Calculated properties

Pb2BaGeCl8 [P2/m] by r2SCAN+rVV10 -> electron density-of-states effective mass 3.8 mₑ, effective density of states at the conduction band edge at 300 K 1.8e+20 cm^-3, energy offset of the second conduction band from the first 0.07 eV, effective mass of holes 3.7 mₑ, valence band DOS mass 6.7 mₑ, Nv at 300 K 4.3e+20 cm^-3
UNa2GeSe4 [P2/m] by r2SCAN+rVV10 -> electron density-of-states effective mass 4.2 mₑ, effective density of states at the conduction band edge at 300 K 2.2e+20 cm^-3, energy difference from the first conduction band to the next with the same spin 0.13 eV, effective mass of holes 1.6 mₑ, valence band DOS mass 4.6 mₑ, Nv at 300 K 2.5e+20 cm^-3
KBa3NbO6 [R-3c] by r²SCAN -> electron density-of-states effective mass 3.1 mₑ, effective density of states at the conduction band edge at 300 K 1.4e+20 cm^-3, energy offset of the second conduction band from the first 0.14 eV, effective mass of holes 7.7 mₑ, valence band DOS mass 20 mₑ, Nv at 300 K 2.2e+21 cm^-3
Cu2YErO4 [P-3m1] by r²SCAN -> electron density-of-states effective mass 2.1 mₑ, effective density of states at the conduction band edge at 300 K 7.7e+19 cm^-3, energy offset of the second conduction band from the first 0.48 eV, effective mass of holes 3.5 mₑ, valence band DOS mass 13 mₑ, Nv at 300 K 1.2e+21 cm^-3